Relaxed structures from a DFT study of a Si vacancy near the interface of HfO2/SiO2 on Si0.75Ge0.25(001) strained to Si

They can include metastable forms and reference structures, such as a clean host or a free molecule. Learned potentials proposed many of the starting structures, and made any amorphous part.

A periodic cell (Ge22H4Hf33O130Si99, charge +1, net moment 1 μB), relaxed in r2SCAN:
288
Lattice="10.8885 0 0 0 10.8885 0 1.0626 -0.3853 38.1647" pbc="T T T"
O 2.817 2.77 0.077
Si 4.036 3.848 0.204
O 8.322 8.137 0.168
Si 9.477 9.28 0.203
Si 1.565 1.753 0.302
Si 2.006 7.048 0.286
Si 4.067 9.406 0.291
Si 7.551 1.841 0.431
Si 7.205 6.99 0.409
Si 9.2 3.608 0.465
Ge 2.754 0.058 1.527
Si 5.75 2.835 1.526
Si 0.256 8.144 1.5
Si 8.503 0.079 1.632
Si 3.084 5.489 1.644
Ge 5.589 8.207 1.645
Ge 8.309 5.386 1.736
Ge 0.082 2.756 1.788
Si 9.827 6.778 2.936
Ge 1.679 4.096 3.01
Si 1.514 9.525 2.98
Ge 6.902 9.755 2.961
Si 6.913 4.081 3.129
Si 4.339 6.809 3.106
Si 9.764 1.295 3.179
Ge 3.181 2.465 4.302
Ge 8.367 8.201 4.334
Si 5.435 0.233 4.391
Si 8.339 2.705 4.441
Si 0.246 5.456 4.433
Si 2.919 8.207 4.377
Si 5.648 5.458 4.513
Si 0.256 10.84 4.483
Si 1.577 6.842 5.745
Si 1.631 1.34 5.791
Si 6.952 1.372 5.764
Si 4.278 4.046 5.759
Si 9.741 4.084 5.775
Si 7.038 6.831 5.807
Si 9.732 9.517 5.77
Si 4.281 9.574 5.771
Ge 8.348 -0.009 7.146
Si 0.234 2.721 7.143
Ge 2.914 5.446 7.14
Si 2.954 0.016 7.203
Ge 5.635 2.73 7.19
Si 8.415 5.474 7.166
Ge 11.068 8.136 7.169
Si 5.659 8.196 7.158
Si 9.745 1.363 8.512
Si 1.549 4.093 8.545
Si 4.322 6.803 8.526
Si 4.294 1.364 8.595
Ge 7.018 4.132 8.559
Si 9.723 6.794 8.599
Ge 1.559 9.545 8.558
Si 7.003 9.526 8.568
Si 5.689 0.02 9.947
Si 11.029 -0.009 9.928
Si 2.948 2.784 9.913
Si 11.1 5.438 9.949
Ge 8.373 2.688 9.965
Si 5.633 5.467 9.963
Ge 2.966 8.149 9.964
Si 8.36 8.175 9.952
Si 1.551 1.385 11.138
Si 9.709 4.107 11.291
Si 1.562 6.791 11.333
Si 6.984 6.826 11.3
Si 4.372 9.545 11.29
Si 7.004 1.333 11.404
Si 4.309 4.104 11.367
Si 9.688 9.534 11.364
Ge 2.952 0.091 12.531
Ge 11.06 2.648 12.573
Si 2.974 5.522 12.719
Ge 8.332 5.46 12.718
Si 11.094 8.166 12.691
Si 8.332 -0.036 12.817
Si 5.662 2.722 12.776
Ge 5.682 8.183 12.775
Ge 1.562 4.066 13.902
Si 1.64 9.577 13.887
Si 4.287 1.319 14.088
Si 9.766 1.304 14.077
Si 9.744 6.836 14.09
Si 6.981 4.087 14.178
Si 4.229 6.902 14.197
Ge 7.03 9.515 14.369
Si 0.541 0.158 15.324
Si 2.637 2.493 15.255
Si 10.919 5.202 15.262
Si 8.709 2.949 15.35
Si 3.249 8.758 15.379
Si 5.051 10.413 15.426
Si 5.83 5.746 15.473
O 1.567 1.359 15.744
Si 8.254 7.819 15.651
O 9.818 4.085 15.803
O 7.063 6.734 15.885
H 0.802 5.814 16.361
O 3.062 3.294 16.592
O 8.177 2.168 16.676
O 11.183 10.222 16.718
H 5.294 -0.041 16.83
O 2.464 8.631 16.838
O 5.097 5.411 16.883
O 8.9 8.06 17.135
Si 1.268 9.345 17.708
O 6.478 3.555 18.014
Si 2.589 3.365 18.145
Si 7.851 2.707 18.177
O 1.065 3.962 18.238
O 10.027 5.889 18.157
Si 5.313 4.644 18.289
Si 9.781 7.475 18.384
O 11.214 8.227 18.392
O 2.679 1.881 18.746
O 9.225 3.451 18.654
O 3.828 4.203 18.803
Si 10.499 4.474 18.826
O 1.957 10.253 18.846
O 7.415 1.504 19.134
O 5.953 5.565 19.451
Si 2.062 0.745 19.702
O 8.992 7.719 19.799
O 0.559 1.267 20.052
O 6.655 10.063 20.142
Si 7.518 0.538 20.419
O 10.725 4.729 20.389
O 9.118 0.258 20.579
O 2.926 0.556 21.043
Si 6.387 5.183 20.972
Si 10.377 1.026 21.216
O 7.83 4.52 21.228
Si 9.191 7.984 21.396
Hf 5.99 8.797 21.485
O 5.28 4.151 21.592
O 6.386 6.657 21.667
O 10.368 8.946 21.729
O 7.071 1.2 21.812
O 3.246 5.746 21.819
Hf 9.709 4.455 22.003
O 4.138 8.219 22.025
O 10.02 2.411 22.055
O 9.316 6.574 22.244
O 7.855 8.571 22.221
O 2.852 3.128 22.322
O 1.541 7.685 22.307
Si 3.884 4.355 22.351
O 11.023 0.269 22.496
Si 3.006 7.175 22.525
O 5.376 10.276 22.741
Hf 3.147 1.023 22.958
O 11.288 4.807 23.304
Hf 0.686 9.223 23.281
O 2.575 9.943 23.449
Hf 7.576 6.636 23.5
Hf 6.572 0.841 23.704
O 4.9 1.955 23.748
O 1.582 1.803 23.888
O 3.833 4.592 24.007
O 6.464 5.005 23.973
Hf 10.427 1.528 24.12
O 8.854 4.856 24.106
O 8.401 1.975 24.164
O 3.341 7.2 24.2
O 5.871 7.614 24.191
Hf 1.84 3.818 24.332
Hf 4.427 9.188 24.291
O 11.456 7.818 24.816
Hf 10.424 6.024 24.894
O 8.727 7.447 24.948
O 10.629 10.59 24.891
Hf 5.031 5.917 25.138
O 6.211 10.138 25.054
O 3.707 0.33 25.211
Hf 7.495 3.599 25.169
O 10.992 3.065 25.414
O 1.374 5.47 25.625
O 6.575 1.663 25.709
Hf 4.536 2.194 25.883
O 2.709 3.001 26.056
O 5.58 4.006 26.083
Hf 2.148 7.308 26.167
O 3.707 8.764 26.189
O 6.692 6.265 26.474
O 3.753 6.016 26.664
O 8.594 9.761 26.68
O 9.783 5.985 26.766
Hf 6.81 -0.257 26.92
Hf 8.29 7.579 26.943
Hf 10.513 10.411 26.945
O 1.446 0.767 27.004
O 1.271 9.11 27.025
O 7.988 3.749 27.06
Hf 3.009 10.466 27.06
O 9.915 1.444 27.186
Hf 0.929 2.707 27.312
O 4.681 0.879 27.509
O 6.49 8.801 27.715
Hf 6.5 4.908 28.043
O 1.932 6.891 28.227
O 9.965 7.935 28.178
O 7.258 1.122 28.35
O 10.381 3.904 28.358
Hf 8.867 2.487 28.53
O 2.233 3.78 28.476
O 4.895 3.655 28.601
Hf 3.368 5.461 28.646
O 8.014 6.162 28.701
Hf 9.946 5.846 28.905
O 5.214 6.376 29.003
O 2.761 9.709 29.021
O 10.61 10.324 29.029
Hf 0.825 8.502 29.132
Hf 5.588 1.871 29.354
O 0.914 1.858 29.499
Hf 5.757 8.313 29.544
O 7.287 3.462 29.556
O 5.399 10.468 29.81
O 3.721 1.496 30.053
O 11.056 6.931 30.276
O 9.268 1.876 30.428
Hf 2.346 2.957 30.354
O 2.897 5.103 30.537
O 7.373 8.181 30.524
Hf 10.888 0.482 30.733
Hf 3.598 10.35 30.67
O 9.522 4.664 30.885
O 4.394 8.457 31.048
O 0.912 9.353 31.042
O 5.84 2.496 31.39
Hf 7.915 3.237 31.543
O 1.935 0.849 31.751
O 1.039 3.683 31.803
Si 10.562 4.502 32.101
Si 7.697 8.395 32.091
O 3.486 3.369 32.23
O 7.064 4.92 32.235
Hf 11.15 7.863 32.291
O 9.87 0.078 32.425
O 2.379 7.204 32.417
O 9.158 7.84 32.371
O 7.443 9.946 32.451
Hf 2.498 5.176 32.606
Si 4.819 2.589 32.66
O 7.797 1.699 32.783
O 11.219 5.807 32.778
O 6.486 7.584 32.914
O 3.197 9.827 32.856
O 4.249 1.107 33.041
Si 8.395 0.235 33.059
Si 2.735 0.466 33.137
O 4.71 5.933 33.099
Hf 4.041 7.943 33.109
O 9.734 3.59 33.202
Si 6.359 5.931 33.243
O 5.433 3.304 33.995
O 11.193 8.706 34.095
O 1.904 0.777 34.453
O 2.418 5.179 34.576
O 8.252 0.046 34.685
O 7.165 5.835 34.665
Si 9.957 3.434 34.855
O 3.403 7.596 34.978
O 11.485 2.891 35.195
O 8.773 2.5 35.405
O 9.615 4.904 35.427
O 9.248 7.463 35.414
O 3.472 2.529 35.477
Si 5.1 2.776 35.512
Si 10.75 8.125 35.52
Si 1.932 1.967 35.559
Si 8.47 6.055 35.613
Si 2.427 6.433 35.59
Si 7.797 1.225 35.686
O 6.183 1.547 35.666
O 11.812 6.967 35.906
O 5.431 3.768 36.773
O 10.802 9.203 36.778
O 1.813 1.294 37.032
O 2.845 5.852 37.064
O 7.86 5.989 37.125
O 8.146 0.758 37.19
H 10.814 3.702 37.347
H 5.77 9.61 37.252
O 4.041 7.892 37.991

A periodic cell (Ge22H4Hf33O130Si99, charge +2), relaxed in r2SCAN:
288
Lattice="10.8885 0 0 0 10.8885 0 1.0626 -0.3853 38.1647" pbc="T T T"
O 2.584 3.081 0.013
Si 3.979 3.913 0.145
Si 1.586 1.822 0.245
O 8.397 8.049 0.217
Si 9.475 9.269 0.206
Si 4.174 9.43 0.205
Si 2.014 7.126 0.295
Si 7.409 1.749 0.445
Si 7.22 6.957 0.408
Si 9.087 3.52 0.494
Ge 3.223 0.379 1.41
Si 5.413 2.492 1.474
Si 0.305 8.241 1.53
Si 3.089 5.539 1.646
Ge 5.609 8.198 1.639
Si 8.454 0.038 1.653
Ge 10.928 2.69 1.78
Ge 8.229 5.309 1.766
Si 9.813 6.787 2.928
Si 1.716 9.714 2.895
Ge 1.675 4.071 2.983
Ge 6.872 9.743 3.005
Si 6.749 3.913 3.066
Si 4.345 6.826 3.112
Si 9.731 1.258 3.186
Ge 8.361 8.191 4.346
Si 5.392 0.255 4.443
Ge 3.176 2.477 4.4
Si 8.289 2.686 4.433
Si 0.24 5.448 4.412
Si 2.932 8.26 4.369
Si 0.313 -0.037 4.458
Si 5.636 5.415 4.497
Si 1.572 6.862 5.711
Si 9.766 9.518 5.739
Si 1.601 1.352 5.837
Si 6.946 1.364 5.794
Si 4.268 4.077 5.809
Si 9.714 4.083 5.75
Si 7.028 6.802 5.795
Si 4.276 9.573 5.811
Ge 8.367 -0.018 7.142
Si 2.942 0.021 7.232
Si 0.199 2.734 7.158
Ge 5.63 2.732 7.219
Ge 2.898 5.484 7.158
Si 8.407 5.465 7.17
Ge 11.07 8.136 7.169
Si 5.661 8.18 7.166
Si 9.73 1.366 8.523
Si 1.531 4.108 8.546
Si 4.316 6.814 8.544
Si 4.285 1.367 8.614
Ge 7.015 4.136 8.575
Si 9.717 6.795 8.594
Ge 1.549 9.544 8.569
Si 7.012 9.517 8.563
Si 11.019 -0.005 9.949
Si 2.934 2.797 9.921
Si 5.692 0.015 9.951
Ge 8.362 2.682 9.995
Si 11.091 5.446 9.96
Si 5.625 5.47 9.987
Ge 2.962 8.158 9.991
Si 8.36 8.173 9.96
Si 1.546 1.389 11.143
Si 9.702 4.114 11.296
Si 1.553 6.796 11.344
Si 6.981 6.832 11.309
Si 4.372 9.55 11.299
Si 6.991 1.328 11.421
Si 4.298 4.104 11.38
Si 9.679 9.534 11.375
Ge 2.948 0.098 12.555
Ge 11.056 2.65 12.596
Si 2.966 5.527 12.734
Ge 8.325 5.462 12.743
Si 11.086 8.17 12.708
Si 8.324 -0.039 12.834
Si 5.652 2.724 12.793
Ge 5.681 8.187 12.799
Ge 1.553 4.075 13.912
Si 1.635 9.577 13.897
Si 4.281 1.324 14.107
Si 9.76 1.302 14.085
Si 9.741 6.838 14.104
Si 6.973 4.088 14.191
Si 4.22 6.908 14.207
Ge 7.023 9.521 14.388
Si 0.535 0.157 15.348
Si 2.626 2.502 15.279
Si 10.917 5.207 15.291
Si 8.704 2.946 15.373
Si 3.241 8.762 15.401
Si 5.821 5.747 15.497
Si 5.047 10.423 15.453
O 1.554 1.365 15.748
Si 8.253 7.819 15.676
O 9.814 4.084 15.802
O 7.059 6.735 15.883
H 0.807 5.817 16.384
O 3.053 3.308 16.603
O 8.171 2.162 16.686
O 11.18 10.214 16.728
O 2.454 8.625 16.847
H 5.298 -0.032 16.855
O 5.082 5.42 16.897
O 8.898 8.061 17.148
Si 1.263 9.34 17.732
O 6.473 3.562 17.994
O 10.021 5.885 18.15
Si 7.84 2.709 18.193
Si 2.582 3.368 18.165
O 1.057 3.963 18.239
Si 5.309 4.645 18.306
Si 9.776 7.467 18.405
O 11.21 8.218 18.401
O 9.219 3.451 18.65
O 2.677 1.876 18.739
O 3.824 4.204 18.813
Si 10.492 4.475 18.84
O 1.96 10.255 18.85
O 7.391 1.509 19.14
O 5.961 5.566 19.454
Si 2.065 0.747 19.714
O 8.982 7.712 19.806
O 0.563 1.27 20.052
O 6.657 10.058 20.139
Si 7.517 0.533 20.422
O 10.723 4.739 20.394
O 9.122 0.268 20.555
O 2.936 0.556 21.044
Si 6.396 5.186 20.981
Si 10.374 1.029 21.215
O 7.837 4.516 21.219
Si 9.191 7.987 21.405
Hf 5.992 8.8 21.495
O 5.285 4.153 21.589
O 6.398 6.662 21.666
O 10.377 8.946 21.711
O 7.08 1.192 21.816
O 3.249 5.744 21.815
O 10.021 2.415 22.05
Hf 9.708 4.456 22.016
O 4.14 8.217 22.011
O 9.317 6.576 22.248
O 7.861 8.581 22.229
O 2.86 3.125 22.318
O 1.544 7.683 22.3
Si 3.889 4.355 22.35
O 11.012 0.267 22.493
Si 3.009 7.174 22.52
O 5.37 10.282 22.741
Hf 3.158 1.023 22.966
O 11.294 4.809 23.301
Hf 0.689 9.221 23.276
O 2.575 9.942 23.443
Hf 7.58 6.644 23.509
Hf 6.577 0.839 23.71
O 4.908 1.96 23.749
O 1.584 1.801 23.882
O 3.837 4.593 24.005
O 6.469 5.01 23.966
Hf 10.43 1.526 24.123
O 8.859 4.857 24.103
O 8.405 1.976 24.161
O 3.346 7.203 24.195
O 5.873 7.62 24.185
Hf 1.844 3.817 24.329
Hf 4.426 9.19 24.293
O 11.464 7.817 24.811
Hf 10.432 6.024 24.895
O 8.739 7.451 24.949
O 10.635 10.587 24.887
Hf 5.033 5.919 25.134
O 6.214 10.138 25.053
O 3.71 0.331 25.202
Hf 7.497 3.6 25.163
O 10.998 3.068 25.409
O 1.382 5.47 25.623
O 6.581 1.663 25.709
Hf 4.542 2.198 25.882
O 2.713 3.001 26.053
O 5.585 4.008 26.075
Hf 2.152 7.308 26.166
O 3.712 8.764 26.189
O 6.701 6.264 26.463
O 3.759 6.017 26.664
O 8.6 9.761 26.679
O 9.793 5.986 26.766
Hf 6.815 -0.261 26.919
Hf 8.298 7.579 26.942
Hf 10.518 10.411 26.939
O 1.449 0.768 26.999
O 1.274 9.108 27.021
O 7.994 3.749 27.052
Hf 3.011 10.467 27.055
O 9.92 1.446 27.175
Hf 0.935 2.709 27.309
O 4.685 0.877 27.503
O 6.5 8.792 27.707
Hf 6.505 4.909 28.033
O 1.935 6.889 28.227
O 9.969 7.932 28.182
O 7.265 1.122 28.344
O 10.385 3.905 28.356
Hf 8.873 2.487 28.519
O 2.238 3.78 28.476
O 4.901 3.652 28.587
Hf 3.371 5.462 28.646
O 8.019 6.159 28.695
Hf 9.951 5.845 28.904
O 5.22 6.37 28.998
O 2.761 9.71 29.015
O 10.614 10.323 29.022
Hf 0.828 8.501 29.13
Hf 5.594 1.874 29.338
O 0.917 1.86 29.492
O 7.294 3.464 29.546
Hf 5.77 8.304 29.533
O 5.408 10.458 29.79
O 3.731 1.497 30.047
O 11.061 6.928 30.28
O 9.269 1.875 30.422
Hf 2.349 2.954 30.351
O 2.904 5.1 30.541
O 7.384 8.163 30.515
Hf 10.892 0.481 30.722
Hf 3.612 10.349 30.653
O 9.53 4.659 30.892
O 4.404 8.452 31.036
O 0.91 9.351 31.039
O 5.849 2.492 31.373
Hf 7.922 3.235 31.529
O 1.942 0.851 31.732
O 1.048 3.679 31.81
Si 10.57 4.498 32.107
Si 7.704 8.392 32.079
O 3.492 3.365 32.231
O 7.074 4.92 32.23
Hf 11.154 7.859 32.284
O 9.875 0.077 32.415
O 2.386 7.2 32.416
O 9.163 7.841 32.378
O 7.444 9.947 32.418
Si 4.828 2.58 32.638
Hf 2.506 5.173 32.609
O 7.802 1.702 32.781
O 11.227 5.802 32.788
O 3.201 9.824 32.836
O 6.493 7.584 32.909
Si 8.395 0.231 33.034
O 4.259 1.099 33.026
Si 2.742 0.462 33.113
O 4.718 5.932 33.098
Hf 4.055 7.945 33.085
O 9.745 3.584 33.211
Si 6.367 5.931 33.234
O 5.456 3.291 33.971
O 11.197 8.699 34.099
O 1.903 0.775 34.425
O 2.443 5.201 34.591
O 8.246 0.023 34.66
O 7.17 5.832 34.662
Si 9.965 3.419 34.857
O 3.425 7.632 34.971
O 11.502 2.895 35.203
O 8.799 2.465 35.419
O 9.611 4.882 35.445
O 9.259 7.445 35.429
Si 1.945 1.958 35.53
O 3.493 2.505 35.458
Si 5.118 2.77 35.479
Si 10.757 8.118 35.52
Si 8.474 6.042 35.607
Si 2.456 6.468 35.584
Si 7.808 1.196 35.666
O 6.197 1.544 35.675
O 11.838 6.984 35.929
O 5.446 3.783 36.73
O 10.774 9.199 36.786
O 1.826 1.257 37
O 2.909 5.931 37.071
O 7.856 5.986 37.125
H 5.905 9.438 37.104
O 8.152 0.678 37.163
H 10.661 3.574 37.348
O 3.994 8.036 38.066

A periodic cell (Ge22H4Hf33O130Si99, charge +3, net moment 1 μB), relaxed in r2SCAN:
288
Lattice="10.8885 0 0 0 10.8885 0 1.0626 -0.3853 38.1647" pbc="T T T"
O 2.8 2.647 0.142
Si 1.327 2.056 0.173
Si 4.029 3.794 0.215
O 8.316 8.086 0.178
Si 9.453 9.249 0.2
Si 7.463 1.741 0.421
Si 9.075 3.534 0.44
Si 7.147 6.989 0.358
Si 2.073 7.316 0.385
O 2.839 8.789 0.389
Si 4.014 9.804 0.933
Si 8.471 0.003 1.628
Si 5.616 2.612 1.584
Si 3.071 5.526 1.575
Si 0.181 8.105 1.551
Ge 8.201 5.327 1.722
Ge 5.598 8.197 1.711
Ge 10.835 2.773 1.889
Ge 4.232 0.909 2.701
Si 9.784 6.667 2.941
Ge 1.63 4.162 2.969
Ge 7.103 9.512 3.046
Si 6.857 3.949 3.109
Si 4.353 6.722 3.118
Si 1.439 9.367 3.097
Si 9.717 1.177 3.203
Ge 2.933 2.491 4.223
Si 8.312 2.625 4.438
Si 0.198 5.39 4.422
Ge 8.441 8.021 4.395
Si 2.916 8.085 4.404
Si 5.63 10.792 4.404
Si 5.636 5.346 4.511
Si 0.235 10.76 4.521
Si 4.241 3.917 5.701
Si 1.581 1.279 5.803
Si 6.959 1.26 5.76
Si 9.726 3.992 5.773
Si 1.56 6.728 5.757
Si 7.026 6.707 5.823
Si 4.292 9.432 5.788
Si 9.738 9.402 5.807
Ge 2.902 5.309 7.132
Si 2.964 -0.057 7.167
Si 0.2 2.636 7.166
Ge 5.6 2.612 7.156
Si 8.407 5.368 7.178
Ge 11.084 8.037 7.197
Si 5.651 8.071 7.182
Ge 8.334 10.775 7.161
Si 9.726 1.262 8.516
Ge 6.991 4.019 8.534
Si 4.307 6.676 8.517
Ge 1.575 9.47 8.542
Si 4.281 1.27 8.59
Si 1.53 3.994 8.557
Si 9.714 6.699 8.602
Si 6.988 9.421 8.576
Si 2.938 2.689 9.922
Si 11.028 10.787 9.93
Si 5.677 -0.071 9.951
Ge 8.35 2.59 9.97
Si 5.624 5.36 9.967
Si 11.092 5.353 9.961
Ge 2.963 8.055 9.955
Si 8.355 8.081 9.961
Si 1.542 1.29 11.139
Si 9.69 4.021 11.279
Si 1.554 6.714 11.329
Si 6.973 6.731 11.293
Si 4.362 9.448 11.281
Si 6.987 1.242 11.408
Si 4.299 4.01 11.371
Si 9.684 9.445 11.361
Ge 2.941 -0.004 12.554
Ge 11.049 2.559 12.586
Si 2.969 5.445 12.718
Ge 8.319 5.371 12.738
Si 11.087 8.084 12.699
Si 8.325 -0.124 12.816
Si 5.652 2.637 12.789
Ge 5.676 8.096 12.784
Ge 1.545 3.999 13.886
Si 1.625 9.489 13.9
Si 4.277 1.238 14.094
Si 9.751 1.22 14.075
Si 9.738 6.754 14.086
Si 6.965 4.006 14.188
Si 4.211 6.833 14.195
Ge 7.02 9.437 14.363
Si 0.53 0.084 15.347
Si 2.621 2.435 15.266
Si 10.92 5.13 15.28
Si 8.702 2.87 15.371
Si 3.238 8.689 15.408
Si 5.052 10.344 15.444
Si 5.815 5.68 15.491
O 1.546 1.3 15.722
Si 8.255 7.745 15.663
O 9.818 4.006 15.78
O 7.064 6.659 15.86
H 0.818 5.742 16.366
O 3.041 3.261 16.575
O 8.173 2.098 16.687
O 11.184 10.153 16.729
H 5.319 -0.113 16.843
O 5.06 5.386 16.884
O 2.464 8.577 16.858
O 8.903 8.011 17.124
Si 1.267 9.288 17.745
O 6.493 3.559 17.948
Si 2.581 3.32 18.146
O 10.013 5.838 18.12
Si 7.84 2.682 18.184
O 1.06 3.925 18.224
Si 5.31 4.612 18.295
Si 9.775 7.419 18.393
O 11.215 8.158 18.392
O 9.228 3.408 18.636
O 2.671 1.821 18.697
O 3.83 4.144 18.793
Si 10.495 4.438 18.828
O 1.949 10.21 18.863
O 7.354 1.505 19.136
O 5.951 5.54 19.437
Si 2.059 0.718 19.706
O 8.98 7.683 19.786
O 0.563 1.26 20.035
O 6.652 10.053 20.128
Si 7.51 0.527 20.414
O 10.723 4.728 20.375
O 9.118 0.276 20.523
O 2.934 0.554 21.034
Si 6.391 5.186 20.97
Si 10.366 1.033 21.195
O 7.835 4.523 21.206
Si 9.195 7.989 21.382
Hf 5.985 8.806 21.493
O 5.284 4.155 21.586
O 6.392 6.668 21.643
O 10.382 8.953 21.672
O 7.088 1.19 21.808
O 3.252 5.754 21.81
O 10.016 2.423 22.026
Hf 9.706 4.464 22.003
O 4.129 8.231 21.996
O 9.322 6.584 22.234
O 7.865 8.582 22.205
O 2.855 3.138 22.308
Si 3.888 4.364 22.346
O 1.537 7.69 22.292
O 10.997 0.276 22.48
Si 3.005 7.186 22.509
O 5.363 10.299 22.73
Hf 3.153 1.04 22.955
O 11.289 4.824 23.286
Hf 0.681 9.234 23.254
O 2.564 9.956 23.433
Hf 7.579 6.661 23.489
Hf 6.572 0.859 23.698
O 4.907 1.984 23.728
O 1.577 1.819 23.869
O 3.835 4.602 24.002
O 6.461 5.032 23.957
Hf 10.424 1.547 24.105
O 8.4 2.003 24.146
O 8.855 4.878 24.09
O 3.343 7.218 24.186
O 5.868 7.645 24.154
Hf 1.834 3.837 24.317
Hf 4.42 9.209 24.277
O 11.458 7.842 24.798
Hf 10.43 6.049 24.875
O 8.734 7.479 24.924
O 10.627 10.613 24.875
O 6.202 10.165 25.046
Hf 7.495 3.626 25.148
Hf 5.025 5.947 25.122
O 3.7 0.366 25.176
O 10.993 3.093 25.397
O 1.377 5.496 25.609
O 6.575 1.693 25.695
Hf 4.535 2.239 25.854
O 2.705 3.032 26.05
O 5.582 4.04 26.072
Hf 2.144 7.337 26.156
O 3.701 8.796 26.172
O 6.692 6.308 26.446
O 3.756 6.05 26.662
O 9.791 6.029 26.748
O 8.593 9.801 26.662
Hf 6.811 -0.214 26.903
Hf 8.297 7.619 26.914
Hf 10.511 10.45 26.923
O 1.437 0.808 26.987
O 7.99 3.792 27.038
O 1.266 9.146 27.003
Hf 3.001 10.511 27.02
O 9.913 1.485 27.168
Hf 0.934 2.752 27.299
O 4.666 0.935 27.485
O 6.494 8.831 27.677
Hf 6.501 4.958 28.015
O 1.924 6.928 28.22
O 9.969 7.977 28.164
O 7.255 1.173 28.329
O 10.381 3.951 28.34
Hf 8.867 2.535 28.497
O 2.232 3.833 28.48
O 4.893 3.716 28.591
Hf 3.37 5.51 28.649
O 8.018 6.205 28.674
Hf 9.951 5.895 28.884
O 5.223 6.421 28.99
O 2.745 9.762 28.982
O 10.607 10.37 29.013
Hf 0.823 8.551 29.112
Hf 5.59 1.936 29.32
O 0.916 1.913 29.485
O 7.286 3.509 29.534
Hf 5.785 8.351 29.498
O 5.407 10.509 29.756
O 3.735 1.56 30.05
O 11.054 6.987 30.279
O 9.264 1.929 30.412
Hf 2.343 3.009 30.355
O 7.409 8.232 30.478
O 2.901 5.153 30.557
Hf 3.608 10.406 30.601
Hf 10.887 0.536 30.701
O 9.533 4.728 30.864
O 4.394 8.502 30.98
O 0.916 9.411 31.027
O 5.845 2.555 31.376
Hf 7.923 3.286 31.508
O 1.944 0.929 31.717
O 1.041 3.734 31.82
Si 7.717 8.459 32.041
Si 10.567 4.569 32.081
O 7.071 4.976 32.201
O 3.482 3.427 32.257
Hf 11.162 7.917 32.262
O 9.884 0.139 32.412
O 2.389 7.259 32.398
O 9.169 7.91 32.376
O 7.447 10.012 32.386
Si 4.831 2.652 32.643
Hf 2.506 5.241 32.626
O 7.801 1.761 32.785
O 11.229 5.856 32.799
O 3.225 9.899 32.774
O 6.493 7.651 32.856
Si 8.399 0.288 33.013
Hf 4.083 8.018 33.006
Si 2.758 0.526 33.078
O 4.264 1.182 33.069
O 4.722 6.002 33.073
O 9.695 3.663 33.168
Si 6.369 6.001 33.19
O 5.446 3.368 33.991
O 11.223 8.734 34.101
O 1.907 0.828 34.397
O 8.249 0.059 34.642
O 2.538 5.342 34.633
O 7.176 5.913 34.619
Si 9.927 3.483 34.799
O 3.455 7.832 34.909
O 11.495 3.009 35.084
Si 1.914 2.074 35.412
O 8.813 2.496 35.411
O 9.589 4.923 35.437
O 9.296 7.479 35.444
O 3.466 2.584 35.479
Si 5.107 2.801 35.476
Si 10.796 8.149 35.519
Si 7.804 1.232 35.638
O 6.193 1.582 35.646
Si 8.467 6.098 35.575
Si 2.556 6.654 35.571
O 1.018 7.052 35.961
O 5.391 3.736 36.803
O 10.8 9.221 36.803
O 1.678 1.466 36.929
O 8.118 0.718 37.149
O 7.811 6.01 37.081
O 3.162 6.308 37.068
H 10.759 3.582 37.339
H 5.433 10.269 37.931
